{"formula": "Mg₃La₄", "sg": "No. 65", "case": "Cd_Mg, 1 in 12", "xc": "HSE06", "DOS within ~0.4 eV of EF [states/eV per atom]": 1.113}
{"formula": "BaPd6Si4", "sg": "P-6m2", "case": "In substituting for Si (8-fold site), 1 in 12", "xc": "HSE06", "DOS within ~0.4 eV of EF [states/eV per atom]": 0.312}
{"formula": "TiNb3Co4Cu2", "sg": "Amm2", "xc": "vdW-DF2", "DOS within ~0.4 eV of EF [states/eV per atom]": 0.877}
{"formula": "Hf2PdSi2", "sg": "C2/m", "case": "Al substituting for Si (next to 5 Hf, 3 Pd and 1 Si), 1 in 12", "xc": "PBEsol", "DOS within ~0.4 eV of EF [states/eV per atom]": 0.434}
{"formula": "InGaAl₂Sb₄", "sg": "No. 111", "xc": "HSE06", "DOS within ~0.4 eV of EF [states/eV per atom]": 0.352}
{"formula": "NiNbGe₂", "sg": "No. 129", "case": "Nbᵢ[0], 32-atom cell", "xc": "HSE06", "DOS within ~0.4 eV of EF [states/eV per atom]": 0.314, "spin polarization ratio near the Fermi energy [%]": -16.74, "maximum local spin moment [Bohr magnetons]": 0.542}
{"formula": "Pt₄Cu₂Al₉", "sg": "No. 2", "xc": "vdW-DF-cx", "DOS within ~0.4 eV of EF [states/eV per atom]": 0.214}
{"formula": "Nb5Ru3", "sg": "P4/mmm", "case": "neutral Nb-on-Ru antisite (site 2 of 2), 32-atom cell", "xc": "r2SCAN+rVV10", "DOS within ~0.4 eV of EF [states/eV per atom]": 0.918}